Simulation summary

Formula; Space group; System; Functional; Result
magnesium manganese iodide Mg₂MnI₆; C2/m; -; PBEsol+SOC; "largest spin moment on one atom 4.346 μB; largest orbital moment on one atom, in size 0.027 μB"
thallium manganese tin telluride Tl₂MnSnTe₄; I4̄2m; -; GGA-PBEsol; largest spin moment on one atom 4.206 μB
KGdTe2; R-3m; +1.6% uniaxial strain along [0001]; r2SCAN+SOC; "largest spin moment on one atom 6.782 μB; largest orbital moment on one atom, in size 0.009 μB"
gadolinium orthovanadate; P4/nbm; uniaxial [110] strain of -1%; HISS; "largest spin moment on one atom 6.953 μB; energy relative to the unstrained cell 0.589 meV/atom; uniaxial stress, positive in tension -1.579 GPa"
CuGeF6; P-1; -0.5% biaxial strain in the (001) plane; MS-B86bl; largest spin moment on one atom 0.808 μB
manganese cadmium selenide MnCd₃Se₄; P4̄2m; using the MnHg₃Se₄ cell parameters; r2SCAN+rVV10; largest spin moment on one atom 4.460 μB
indium manganese zinc fluoride In₂MnZnF₆; Fm3̄m; +2% biaxial strain in (110), no Poisson relaxation; r²SCAN; "largest spin moment on one atom 4.456 μB; energy relative to the unstrained cell 5.895 meV/atom; mean in-plane stress, positive in tension 3.051 GPa"
lithium ruthenium fluoride LiRuF₆; P312; +3% biaxial strain in (112̄0), no Poisson relaxation; GGA-PBEsol; "largest spin moment on one atom 1.719 μB; energy relative to the unstrained cell 4.171 meV/atom; mean in-plane stress, positive in tension 1.670 GPa"